First-principles data

Crystal & Space group & System & Functional & Remark & Result \\
\hline
SiO₂ (amorphous, dried, strained and exposed Si, free OH: 1.4/nm²) & - & O atom (bonded to H and C; donating an H bond to O) of intact adsorbed CF3COOH, areal coverage of 0.69 per square nanometer & r2SCAN ΔSCF on r2SCAN+rVV10 geometries & not checked against measurements; one small patch, and a learned potential made the glass; the surface is metastable, as it has a lower form; at best metastable, as a reacted form is lower & initial-state part of the O 1s shift (relative to O bonded to H and C in gaseous CF3COOH) 1.15 eV \\
scandium trialuminide (Al₃Sc) & Pm-3m & freestanding 1.02-nm-thick (100)-oriented thin film, conduction along [011] at 300 K, ordered array of 6 nitrogen adatoms per nm² on the upper face of 5 atomic layers ending in aluminum on both sides & PBEsol on rescaled r2SCAN geometries & not checked against measurements & ballistic conductance per unit width 5.67 G₀/nm; conductance per unit cross-section in the ballistic limit 0.431 ×10¹⁵ S/m²; ballistic conductance per unit area relative to bulk 0.748; ratio of electrical conductivity to that of the bulk for a common constant relaxation time 0.574; ballistic conductance relative to the clean film along the same crystal direction 0.831 \\
gaseous SnMeCl3 & - & name: trichloro(methyl)tin & ωB97M-V without VV10//ωB97X-D3(BJ) & - & net dipole moment 3.22 D \\
silicon (Si) & - & Geᵢ defect, charge +1, spin 1/2, about C3v symmetry, nucleus: Si with 4 Si at 2.36 Å, 6.75 Å from the atom with the most spin & HSE06 & this charge is never the stable one; probably depends on the cell's size; the isotropic part lacks core polarization & isotropic ²⁹Si hyperfine parameter A_iso -11.9 MHz; ²⁹Si dipolar hyperfine coupling T (A∥ = a_iso + 2T) -0.38 MHz \\
Si–C bond cleavage in the SiC or SiCO cluster model Si(CH₂SiH₃)₂F-CH₂SiH₃ by HF₂⁻ in aqueous solution & - & 3 additional explicit H₂O, etchant at 1 mol L⁻¹, alternative pathway (associative) rather than the lowest found & r2SCAN-D4/SMD//B3LYP-D4 & this method missed its lab check & maximum Gibbs energy rise from the reactants or any minimum to a later transition state at 25 °C 144.3 kJ/mol \\
wurtzite GaN & P63mc & Ge on Ga's site next to interstitial F, charge 0, atom: F with 1 Ge at 1.95 Å, 2 Ga at 1.99 Å and 6 N at 2.28 to 2.42 Å, part of the defect & HSE06 ΔSCF on r2SCAN geometries & such values missed their lab check, which had only other elements & ΔEB(F 1s) relative to F_N (q = +2) -2.87 eV \\
dissociation of adsorbed SiH₂Br into SiH₂* and Br* on Si-terminated NbSi₂(10-12) & - & - & harmonic transition-state theory on r2SCAN+rVV10//rev-vdW-DF2 & the same calculation in rev-vdW-DF2 missed its lab check on barriers; no saddle, as the path falls straight to the products & log10 of the forward rate coefficient in s⁻¹ at 200 °C 9.4; log10 of the forward rate coefficient in s⁻¹ at 300 °C 10.0; log10 of the forward rate coefficient in s⁻¹ at 400 °C 10.4; log10 of the reverse rate constant in s⁻¹ at 300 °C, per site at unit coverages 4.5 \\
zinc-blende CdTe & F-43m & interstitial H, in its lowest form at each charge & DD-r2SCAN & not checked against measurements & trace of the relaxation volume tensor for q = +1, EF at the VBM 21.4 Å³; relaxation volume in charge state +1 with the Fermi level at the conduction band minimum 34.7 Å³; change in formation energy per unit tensile biaxial strain in the (001) plane for charge state +1 with the Fermi level at the valence band maximum -37 meV/%; rate of change of the formation energy with uniaxial-stress tensile strain along [110], q = +1, Fermi energy at the valence band edge, lowest value over orientations -22 meV/%; strain coefficient of the formation energy (tension positive) for uniaxial loading along [110] with free lateral relaxation, most positive over orientations, charge +1, Fermi level at EV -15 meV/% \\
gaseous VH & - & name: vanadium monohydride & ωB97X-D3(BJ) & - & internuclear separation R(V–H) 1.697 angstrom \\
clean Cu(111) & - & N atom (bonded to C) of intact adsorbed CN, areal coverage of 1.14 per square nanometer & PBEsol ΔSCF on r2SCAN+rVV10 geometries & its lab check passed, but had no case like this & N 1s binding energy (referenced to the Fermi level, calibrated to one measured line) 396.55 eV \\
gaseous BMe(OH2) & - & name: aqua(methyl)boron & CCSD(T)//ωB97X-D3(BJ) & not checked against measurements & VIE 9.40 eV; adiabatic ionization energy 6.59 eV \\
Nb₄N₃ & I4/mmm & Cu in solid solution, rich limits from the elemental reference phases or the onset of spontaneous vacancy formation, neglecting secondary compound phases & optB86b-vdW on r2SCAN geometries & the same calculation in r2SCAN missed its lab check & activation energy for Nb-vacancy-mediated diffusion at equilibrium under Nb-rich conditions, referenced to the most stable site 5.23 eV; equilibrium Ea for Nb-vacancy-assisted diffusion from the ground-state site, N-rich 3.22 eV \\
a free-standing (111) film of 6 cation layers cut from polar orthorhombic (Pca21) Hf0.5Zr0.5O2 & - & polar axis c, Hf and Zr in alternate planes, 1×2 cell, with 2 × (OH⁻ added on the positive face and H⁺ added on the negative face) per 91 Å² cell & r2SCAN+rVV10 & not checked against measurements & mean metal–ligand bond distance ⟨d⟩ in metal layer 1 numbered from the positive polar face 2.141 angstrom; mean metal–ligand bond distance ⟨d⟩ in metal layer 2 numbered from the positive polar face 2.139 angstrom; mean metal–ligand bond distance ⟨d⟩ in metal layer 3 numbered from the positive polar face 2.140 angstrom; mean metal–ligand bond distance ⟨d⟩ in metal layer 4 numbered from the positive polar face 2.139 angstrom; mean metal–ligand bond distance ⟨d⟩ in metal layer 5 numbered from the positive polar face 2.139 angstrom; mean metal–ligand bond distance ⟨d⟩ in metal layer 6 numbered from the positive polar face 2.119 angstrom \\
SiHCl₂* → SiHCl* + Cl* on Ru(0001) & - & - & harmonic transition-state theory on r2SCAN+rVV10//rev-vdW-DF2 & the same calculation in rev-vdW-DF2 missed its lab check on barriers; the barrier may be far too high, as the path may not begin at the reactant's lowest pose & log10 of the forward rate coefficient in s⁻¹ at 200 °C 5.5; log10 of the forward rate coefficient in s⁻¹ at 300 °C 6.7; log10 of the forward rate coefficient in s⁻¹ at 400 °C 7.6; log10 of the reverse rate constant in s⁻¹ at 300 °C, per site at unit coverages 0.9 \\
F-covered amorphous HfO₂ (6.7 F atoms/nm²) & - & ligand transfer F* + AlH(CH3)2 → H* + AlF(CH3)2, which hands H to a top Hf atom (originally bonded to 5 F and 1 O), 1.19 nm² surface cell & transition-state theory on rev-vdW-DF2//r2SCAN+rVV10 & r2SCAN+rVV10 missed its lab check on barriers; a higher saddle may lie on the way; a lower path may exist; one patch of a glass that a learned potential made; the barrier may be largely the molecule's release from another site; the products lie above the transition state; the surface is metastable, as it has a lower form & log10 of the reaction rate per free site (s⁻¹) from the gas at 1 Torr and 350 °C 1.4; log10 of the rate constant (s⁻¹) from the adsorbed state at 150 °C -3.1; log10 of the rate constant (s⁻¹) from the adsorbed state at 250 °C -0.2; log10 of the rate constant (s⁻¹) from the adsorbed state at 350 °C 1.8 \\
dissociative electron ionisation of an isolated SnHCl₂ molecule giving neutral SnCl₂, H⁺ and 2 outgoing electrons & - & - & B2GP-PLYP-D3(BJ)//ωB97X-D3(BJ) & not checked against measurements & Eth (thermochemical, 0 K) 14.47 eV \\